Simulation summary

BaPdF5 (space group C2/c) by r2SCAN and HSE06 => low-frequency dielectric constant 8.7
Sr$_{3}$Fe$_{2}$MoO$_{9}$ (space group C2/m) by r2SCAN+U and PBEsol+U => low-frequency dielectric constant 49.7
CuV(PO4)2 (space group P21/m) by r2SCAN and HSE06 => low-frequency dielectric constant 9.7
Cu$_{2}$CdSiSe$_{2}$S$_{2}$ (space group C2) by r2SCAN => low-frequency dielectric constant 10.3
CaBe$_{2}$As$_{2}$ (space group P$\bar{3}$m1) by r2SCAN => low-frequency dielectric constant 14.6
Ba$_{3}$YRu$_{2}$O$_{9}$ (space group P6$_{3}$/mmc) by r2SCAN and HSE06 => low-frequency dielectric constant 24.3
SrCu2F6 (space group C2/m) by r2SCAN and HSE06 => low-frequency dielectric constant 6.8
Ag$_{2}$InGaS$_{4}$ (space group I$\bar{4}$) by r2SCAN => low-frequency dielectric constant 9.4
HgZnTe$_{2}$ (space group Pmc2$_{1}$) by r2SCAN and r2SCAN+rVV10 => low-frequency dielectric constant 14.5
SiTe$_{2}$ (space group P2$_{1}$/c) by r2SCAN and r2SCAN+rVV10 => low-frequency dielectric constant 8.9
La$_{3}$ScS$_{6}$ (space group Pnnm) by r2SCAN => low-frequency dielectric constant 20.7
Ti2NiRuSb2 (space group I-42d) by r2SCAN => low-frequency dielectric constant 29.3